At the r2SCAN+DMFT at 600 K with a fixed double counting level, CaCu5-type Fe5Gd shows a resistivity's change with a tenth of the assumed scattering rate of 8 %, a paramagnet's power factor at 600 K by DMFT of 0.1 μW/(cm K²) and a paramagnet's electronic thermal conductivity at 600 K by DMFT of 14.8 W/(m K).

According to r2SCAN+DMFT at 600 K with a fixed double counting, Ni7Fe2 [P-31m] has a resistivity's change with a tenth of the assumed scattering rate of 22 %, a paramagnet's power factor at 600 K by DMFT of 6.8 μW/(cm K²) and a paramagnet's electronic thermal conductivity at 600 K by DMFT of 26.4 W/(m K).

At the r2SCAN+DMFT at 600 K with a fixed double counting level, Al2Fe8Si [R-3m] (double counting: fixed, bands: r2scan, kelvin: 600) shows a resistivity's change with a tenth of the assumed scattering rate of 1 %, a paramagnet's power factor at 600 K by DMFT of 1.2 μW/(cm K²) and a paramagnet's electronic thermal conductivity at 600 K by DMFT of 8.1 W/(m K).

At the r2SCAN+DMFT at 600 K with a fixed double counting level, Y3Co13B2 [P6/mmm] shows a resistivity's change with a tenth of the assumed scattering rate of 32 % and a paramagnet's electronic thermal conductivity at 600 K by DMFT of 18.0 W/(m K).

At the r2SCAN+DMFT at 600 K with a fixed double counting level, Mn2ScSiC [Cmcm] shows a resistivity's change with a tenth of the assumed scattering rate of 29 % and a paramagnet's electronic thermal conductivity at 600 K by DMFT of 9.9 W/(m K).

According to r2SCAN+DMFT at 600 K with a fixed double counting, Fe3Mn5 [Cmmm] has a resistivity's change with a tenth of the assumed scattering rate of 14 %, a paramagnet's power factor at 600 K by DMFT of 0.0 μW/(cm K²) and a paramagnet's electronic thermal conductivity at 600 K by DMFT of 20.7 W/(m K).

According to r2SCAN+DMFT at 600 K with J = 0.35 eV and a fixed double counting, D03-ordered AlFe3 (j: 0.35, double counting: fixed, bands: r2scan, kelvin: 600) has a resistivity's change with a tenth of the assumed scattering rate of 31 % and a paramagnet's electronic thermal conductivity at 600 K by DMFT of 9.0 W/(m K).

According to r2SCAN+DMFT at 600 K with J = 1.1 eV and a fixed double counting, Ni4Fe5 [I4/mmm] (j: 1.1, double counting: fixed, bands: r2scan, kelvin: 600) has a resistivity's change with a tenth of the assumed scattering rate of 2 %, a paramagnet's power factor at 600 K by DMFT of 0.0 μW/(cm K²) and a paramagnet's electronic thermal conductivity at 600 K by DMFT of 13.1 W/(m K).